Computed values

We ran PBEsol on the band of the bend of GeH bonded to three Si (2 modes per cell) at the reacting site after the step Cl* + H* → HCl(g) (with one atom from each of two neighbouring top atoms that aren't dimerised (SiH-Cl and GeH-H); each site atom also has an outer H) on otherwise H-covered Si(001)-2×1 (2.4 nm² cell) (remark: not checked against measurements; the product may have lower forms) and found that its out-of-plane IR intensity per cell is 0.2 km/mol.